DFT results

Task: estimate the HSE06@PBE result for a 2D form of W3MoS6Se2 (Cm, #8) (number of layers: 2) (remark: doubtful).
Answer: VBM depth below vacuum 4.99 eV

Task: estimate the SCAN result for a 2D form of ZrSSe (P3m1, #156) (number of layers: 2) (remark: doubtful).
Answer: VBM depth below vacuum 6.15 eV